compound, space group, system, theory, remark, result
ceria (CeO2), -, +1% biaxial strain in the (111) plane, PBEsol+D3(BJ), -, strain energy per atom 2.058 meV/atom; avg. in-plane stress (+ = tension) 2.589 GPa
Ge5SiN8, F-43m, -0.75% biaxial strain in the (111) plane, PBEsol, -, strain energy per atom 2.157 meV/atom; avg. in-plane stress (+ = tension) -4.835 GPa
polar orthorhombic HfO2, Pca21, "+2% biaxial strain in the (100) plane, other dimensions held", r2SCAN, -, strain energy per atom 15.04 meV/atom; avg. in-plane stress (+ = tension) 10.50 GPa
MgCd7SSe7, P3m1, -1% biaxial strain in the (0001) plane, r2SCAN, -, strain energy per atom 1.473 meV/atom; avg. in-plane stress (+ = tension) -0.849 GPa
In3GaP2Sb2, R3m, +2.4% biaxial strain in the (0001) plane, SevenNet-0 (machine-learned potential), -, strain energy per atom 6.973 meV/atom; avg. in-plane stress (+ = tension) 1.500 GPa
Pb3CdTe4, Pmmm, +1% biaxial strain in the (001) plane, HSE06, -, strain energy per atom 1.637 meV/atom; avg. in-plane stress (+ = tension) 0.793 GPa
B1 CdO, -, -0.8% uniaxial strain along [001], r2SCAN+D3(BJ), -, strain energy per atom 0.417 meV/atom; uniaxial stress (tension positive) -1.303 GPa
CsRbSbF5, Amm2, +0.8% biaxial strain in the (100) plane, r2SCAN, -, strain energy per atom 0.219 meV/atom; avg. in-plane stress (+ = tension) 0.215 GPa
wurtzite ZnS, P63mc, +1% biaxial strain in the (10-10) plane, Stillinger-Weber (force field), -, strain energy per atom 1.160 meV/atom; avg. in-plane stress (+ = tension) 0.915 GPa
CaPd2AsP3, Imm2, "+2.4% biaxial strain in the (001) plane, other dimensions held", PBEsol, -, strain energy per atom 15.49 meV/atom; avg. in-plane stress (+ = tension) 4.984 GPa
orthorhombic NiSi, Pnma, -3% uniaxial strain along [001], PET-OMAD-S (machine-learned potential), -, strain energy per atom 3.160 meV/atom; uniaxial stress (tension positive) -2.834 GPa
SeO2, Pmc21, +3% uniaxial strain along [010], rVV10, doubtful: it relaxed to a cell whose proportions differ from the given one's by over 8%, strain energy per atom 0.837 meV/atom; uniaxial stress (tension positive) 0.641 GPa
In2Al5As4Bi3, R3m, +1.6% uniaxial strain along [1-100], r2SCAN+SOC, -, strain energy per atom 1.669 meV/atom; uniaxial stress (tension positive) 1.182 GPa
galena (PbS), Fm-3m, +1.5% shear strain between [110] and [001], rVV10, -, strain energy per atom 0.367 meV/atom; τ 0.289 GPa
B3 AlP, -, +3% shear strain between [110] and [001], r2SCAN+D3(BJ)-ATM, -, strain energy per atom 3.849 meV/atom; τ 2.020 GPa
InAlN2, R3m, "+3% biaxial strain in the (10-10) plane, other dimensions held", SevenNet-0 (machine-learned potential), -, strain energy per atom 26.83 meV/atom; avg. in-plane stress (+ = tension) 10.03 GPa
In2AlP2As, I-4m2, "+1.6% biaxial strain in the (001) plane, other dimensions held", r2SCAN, -, strain energy per atom 6.054 meV/atom; avg. in-plane stress (+ = tension) 2.402 GPa
CaMgPH, R-3m, -1% biaxial strain in the (11-20) plane, PBEsol, -, strain energy per atom 1.213 meV/atom; avg. in-plane stress (+ = tension) -1.092 GPa
SC16 GaAs, Pa-3, +3% uniaxial strain along [001], r2SCAN, -, strain energy per atom 6.875 meV/atom; uniaxial stress (tension positive) 3.519 GPa
InGaTe2, I4/mcm, "-1.5% uniaxial strain along [100], other dimensions held", PBEsol, -, strain energy per atom 0.967 meV/atom; uniaxial stress (tension positive) -0.742 GPa
beta-Ga2O3, -, +1% uniaxial strain along [010], WC, -, strain energy per atom 0.884 meV/atom; uniaxial stress (tension positive) 2.579 GPa
InGa2P3, P3m1, +1.6% biaxial strain in the (0001) plane, r2SCAN, -, strain energy per atom 5.951 meV/atom; avg. in-plane stress (+ = tension) 2.672 GPa
Ga3AlP4, P-4m2, "+1.5% biaxial strain in the (001) plane, other dimensions held", r2SCAN, -, strain energy per atom 5.408 meV/atom; avg. in-plane stress (+ = tension) 2.902 GPa
BaSr3O4, Pm-3m, -1% biaxial strain in the (001) plane, optB88-vdW, -, strain energy per atom 2.330 meV/atom; avg. in-plane stress (+ = tension) -2.063 GPa